Task: estimate the GGA-PBEsol result for the band of the O-H stretch of OH bonded to Hf and Sn (one mode per cell) at the reacting site after the step Sn-O-H* + HfCl4 → Sn-O-HfCl3* + HCl (earlier: SnCl4 binds at O-H and loses Cl as HCl, then H2O replaces the grafted group's Cl with OH, releasing HCl (three times)) on α-cristobalite SiO₂(101) surface with 4.9 single silanol groups per nm² (1.6 nm² supercell) (remark: the product may have lower forms).
Answer: average length of the stretching bonds 0.975 Å